When Na on Hf's site in monoclinic HfO2 (P21/c) (net spin 1 μB at charge 0 and 0 μB at charge -1, in a metastable form at charge 0) is calculated with HISS (remark: such values missed their lab check), the vertical emission energy for radiative electron capture at charge state 0 is 3.33 eV and the vertical electron photoionization energy of the defect in charge state -1 is 6.47 eV.
When Re on Zr's site in monoclinic ZrO2 (P21/c) (net spin 2 μB at charge +1 and 3 μB at charge 0) is calculated with HSE (remark: a lower electronic state was found; the host also self-traps holes; such energies were too low in their lab check), the vertical PL energy, valence band hole captured by the defect at q = 0 is 1.57 eV and the vertical hole photoionization energy of the defect in charge state +1 is 4.62 eV.
We ran r²SCAN on interstitial nickel in 4H-silicon carbide (total spin moment of 1 μB in the +1 charge state and 0 μB in the 0 charge state) (remark: such energies were too low in their lab check) and found that its vertical emission energy for radiative electron capture at charge state +1 is 2.02 eV and its vertical hole photoionization energy of the defect in charge state +1 is 0.59 eV.
When zinc at the silicon position in alpha-quartz silicon dioxide (N↑ − N↓ equivalent to 1 μB at q = +1 and 0 μB at q = 0, higher-lying local minimum at q = +1) is calculated with r²SCAN (remark: it has rearranged away from the named sites; the same atoms are lower as another defect; the spin is unsure; such energies were too low in their lab check), the vertical emission energy for radiative electron capture at charge state +1 is 5.37 eV and the vertical hole photoionization energy of the defect in charge state +1 is 1.23 eV.
We ran HISS on a scandium substitutional in silicon (total spin moment of 1 μB in the 0 charge state and 0 μB in the -1 charge state) (remark: such values missed their lab check) and found that its vertical emission energy for radiative electron capture at charge state 0 is 0.70 eV, its vertical electron photoionization energy of the defect in charge state -1 is 1.20 eV, its vertical PL energy, valence band hole captured by the defect at q = -1 is 0.22 eV and its vertical hole photoionization energy of the defect in charge state 0 is 0.72 eV.
We ran DD-r²SCAN on a nitrogen-site vacancy neighboring silicon on the nitrogen site in beta-silicon nitride (P6₃/m, #176) (first N site 3-coordinate by Si, mean 1.73 Å, second N site 3-coordinate by Si, mean 1.74 Å, spin-only moments 1 μB (charge +1) and 0 μB (charge 0), charge +1 in a higher-lying local minimum) (remark: such values missed their lab check) and found that its vertical emission energy for radiative electron capture at charge state +1 is 3.80 eV, its vertical electron photoionization energy of the defect in charge state 0 is 5.81 eV, its vertical PL energy, valence band hole captured by the defect at q = 0 is 1.14 eV and its vertical hole photoionization energy of the defect in charge state +1 is 3.15 eV.
When Rh on Al's site in alpha-Al2O3 (R-3c) (net spin 1 μB at charge -1 and 2 μB at charge -2) is calculated with r²SCAN (remark: such energies were too low in their lab check), the vertical emission energy for radiative electron capture at charge state -1 is 0.19 eV, the vertical electron photoionization energy of the defect in charge state -2 is 3.30 eV, the vertical PL energy, valence band hole captured by the defect at q = -2 is 3.85 eV and the vertical hole photoionization energy of the defect in charge state -1 is 6.96 eV.
We ran DD-r²SCAN on Li on In's site in bixbyite In2O3 (Ia-3) (on the In site with 6 O neighbours at a mean 2.19 Å, net spin 1 μB at charge -1 and 0 μB at charge -2) (remark: one charge is never the lowest (negative U); such values missed their lab check) and found that its vertical emission energy for radiative electron capture at charge state -1 is 0.32 eV and its vertical electron photoionization energy of the defect in charge state -2 is 2.69 eV.
When a gallium self-interstitial in gallium(III) nitride (total spin moment of 1 μB in the +2 charge state and 0 μB in the +1 charge state) is calculated with HISS (remark: such values missed their lab check), the vertical emission energy for radiative electron capture at charge state +2 is 0.50 eV, the vertical electron photoionization energy of the defect in charge state +1 is 2.73 eV, the vertical PL energy, valence band hole captured by the defect at q = +1 is 1.33 eV and the vertical hole photoionization energy of the defect in charge state +2 is 3.56 eV.
We ran DD-r²SCAN on a nitrogen substitutional in germanium (N↑ − N↓ equivalent to 1 μB at q = 0 and 0 μB at q = -1, higher-lying local minimum at q = 0) (remark: such values missed their lab check) and found that its vertical emission energy for radiative electron capture at charge state 0 is 0.13 eV and its vertical hole photoionization energy of the defect in charge state 0 is 0.57 eV.
When phosphorus at the oxygen position in monoclinic IGZO (P2/m, #10) (ordered cations, at the O site with nearest neighbours 3 In + 1 Zn (d_avg = 2.12 Å), spin moment 1 μB in the +4 charge state and 0 μB in the +3 charge state) is calculated with HISS (remark: it has rearranged away from the named sites; one charge is never the lowest (negative U); an unsure charge correction; such values missed their lab check), the vertical emission energy for radiative electron capture at charge state +4 is 0.30 eV, the vertical electron photoionization energy of the defect in charge state +3 is 2.92 eV, the vertical PL energy, valence band hole captured by the defect at q = +3 is 1.12 eV and the vertical hole photoionization energy of the defect in charge state +4 is 3.74 eV.